Calculated properties

## Sn3Hf2S6Se4 [P3m1]
HSE06+D3 results
theoretical smallest direct gap: 2.026 eV
hole mass (harmonic mean over directions): 0.332 m_e

## Ce4Pt3GeIn2 [Amm2]
r2SCAN results
lowest optical phonon at the zone centre (negative if imaginary): 56.24 cm⁻¹